Computed values

## monoclinic ClHRb in P2₁/c
r²SCAN+rVV10 results
distance to the next valence band: 0.00 eV

## monoclinic CdKNaO₂ in C2/c
DFT-r2SCAN results
distance to the next valence band: 0.13 eV

## monoclinic MgSeO₃·2H₂O in P2₁/c
DFT-r2SCAN results
distance to the next valence band: 0.00 eV

## Ca3Ce2ThP6 in C2/m
r²SCAN+rVV10 results
distance to the next valence band: 0.00 eV

## RaCaBr4 in P2/c
r²SCAN+rVV10 results
distance to the next valence band: 0.00 eV

## β-Ba₃Ge₄
DFT-r2SCAN results
distance to the next valence band: 0.00 eV

## tetragonal zirconium hydrogen phosphate in I4₁cd
DFT-r2SCAN results
distance to the next valence band: 0.00 eV

## K2IBr in Pmmn
r²SCAN+rVV10 results
distance to the next valence band: 0.06 eV

## SrCuNb2O6F in I-4m2
DFT-r2SCAN results
distance to the next valence band: 0.30 eV

## rhombohedral C₈H₁₂FeK₂N₁₂ in R3̄
r²SCAN+rVV10 results
distance to the next valence band: 0.00 eV

## KLaTiS4 in P21/m
r²SCAN+rVV10 results
distance to the next valence band: 0.06 eV

## triclinic C₆H₁₃NO₃ in P1̄
r²SCAN+rVV10 results
distance to the next valence band: 0.00 eV